When Ru(acac)2(CO)2 adsorbed on Ru(0001) precovered with 5.0 CH3 per nm² (1.59 nm² cell, acac: acetylacetonate) is calculated with rev-vdW-DF2, the longest Ru-C bond length within the adsorbate is 2.15 Å.